trigonal Ru₂Co(0001) surface in P3̄m1, 18.9 Å film by r²SCAN (remark: doubtful) => work function 5.21 eV
monoclinic Ca₂Pd₃Sb₂(100) surface in C2/m, 5.0 Å film by optB88-vdW => work function 3.52 eV
monoclinic MgGa₅(010) surface in C2/m, 8.0 Å film by TASK => work function 3.99 eV
orthorhombic LaCo₂Ga₅(100) surface in Immm, 9.9 Å film by LDA => work function 4.46 eV
Nb₂Se, Sb_{Nb} center (13-fold site) in a sheet, 1 in 16 by vdW-DF2 (remark: doubtful) => work function 4.46 eV
tetragonal La₃Ag₂Zn(110) surface in P4/mmm, 5.3 Å film by GGA-PBEsol => work function 2.73 eV
hexagonal Ag₃Zn₃Al(0001) surface in P6₃/m, 11.1 Å film by r²SCAN (remark: doubtful) => work function 4.60 eV
tetragonal MgLa₂(110) surface in P4/mmm, 5.3 Å film by r2SCAN+SOC => work function 3.07 eV
tetragonal nickel monogermanide(001) surface in P4/nmm, 4.8 Å film by HSEsol+SOC (remark: doubtful: the k-mesh, or the interpolation on it, may be too coarse) => work function 4.70 eV
hexagonal V₂ZnN(101̄0) surface in P6₃/mmc, 5.0 Å film by AM05 => work function 3.22 eV
orthorhombic VHf₃NbC₅(010) surface in Imm2, 4.5 Å film by GGA-PBEsol => work function 3.29 eV
monoclinic Ca₃Hf₂TaN₆(100) surface in C2/m, 6.9 Å film by r²SCAN => work function 1.63 eV
PtCu3 in I4/mmm, (100) surface, 7.4 Å film by HSE06 => work function 4.83 eV
Hf3Nb2C3N2 in I4/mmm, (110) surface, 9.0 Å film by HSE06 => work function 2.89 eV
rhombohedral ScHfN₂(112̄0) surface in R3̄m, 6.3 Å film by GGA-PBEsol => work function 2.93 eV
tetragonal BaIn₂Ir₄Sn₄(100) surface in I4̄2m, 10.6 Å film by r²SCAN => work function 4.21 eV
hexagonal Nb₂RuCo₃(101̄0) surface in P6₃/mmc, 12.4 Å film by GGA-PBEsol => work function 4.31 eV
hexagonal Zr₂NiAsP(112̄0) surface in P6₃/mmc, 7.6 Å film by BEEF-vdW => work function 4.21 eV
tetragonal MgCo₃Al₂(110) surface in P4/mmm, 8.1 Å film by r²SCAN (remark: doubtful) => work function 4.26 eV
tetragonal Fe₄Rh₅Cu(101) surface in P4/mmm, 5.8 Å film by HSE06 => work function 3.96 eV
tetragonal SrIr₄Ga₂Ge₄(001) surface in I4̄2m, 4.5 Å film by LDA => work function 4.93 eV
hexagonal Hf₃O(112̄0) surface in P6₃22, 13.8 Å film by HISS => work function 3.41 eV
orthorhombic TiMoAl₂(100) surface in Imm2, 12.2 Å film by r2SCAN+SOC => work function 4.04 eV
Au8Ag3Al2 in Cmmm, (010) surface, 14.9 Å film by LDA (remark: doubtful) => work function 4.36 eV